Simulation summary

pristine (001) facet of C54-type TiSi$_2$, surface Ti atom (bonded to 8 Si, and to Cl of the adsorbate; level with the adsorbate-free surface's top heavy atom; one of 2 alike) beside reacted SiMe2Cl2 (split into C2H6ClSi (on Si and Ti) and Cl (on Ti)), adsorbate coverage of 0.64 per nm²
functional: RPBE ΔSCF on r2SCAN+rVV10 geometries
remark: its lab check passed, but had no case like this; the thin slab distorts; the surface is metastable, as it has a lower form; other products may be lower
Ti 2p3/2 CLS relative to the substrate component: 0.57 eV

clean TiN(100) surface, surface Ti atom (bonded to 5 N, and to O of the adsorbate; level with the adsorbate-free surface's top heavy atom) beside intact adsorbed WOCl4, adsorbate coverage of 0.86 per nm²
functional: RPBE ΔSCF on r2SCAN+rVV10 geometries
remark: its lab check passed, but had no case like this
Ti 2p3/2 CLS relative to the substrate component: 0.23 eV

hydroxylated (001) surface of anatase TiO$_2$ with 4.7 terminal OH groups per nm², surface Ti atom (bonded to 5 O, and to Cl of the adsorbate; 1.6 Å below the adsorbate-free surface's top heavy atom) beside intact adsorbed SiH2Cl2, adsorbate coverage of 0.78 per nm²
functional: r2SCAN ΔSCF on r2SCAN+rVV10 geometries
remark: its lab check passed, but had no case like this; the real surface's full reconstruction is left out; partly dissociated, with a bond stretched by over 18%; less sure for a transition metal in a compound
Ti 2p3/2 CLS relative to the substrate component: -0.07 eV
initial-state contribution to the Ti 2p3/2 core-level shift relative to the substrate peak: -0.14 eV
final-state relaxation term in BE(Ti 2p3/2) − BE(substrate Ti 2p3/2): 0.07 eV